First-principles data

(101) face of α-cristobalite (SiO2) bearing 4.9 single silanols (≡Si–OH) per square nanometre, reaction O-AlMe2* + H2O2 → O-AlMe(OOH)* + CH4 (co-reactant's ligand exchange; following O-H* + AlMe3 → O-AlMe2* + CH4; the grafted Al is bonded to one O and one OH of the surface), 1.63 nm² surface cell
functional: r2SCAN+rVV10
remark: not checked against measurements
energy change on reactant adsorption (adsorbed minus separated): -0.90 eV
E_rxn (non-interacting reactants to non-interacting products): -1.34 eV
reaction energy from separated reactants to separated products at the most favorable site found: -1.86 eV
net energy change for adsorption plus surface reaction, starting from separated reactants and excluding product desorption: -1.16 eV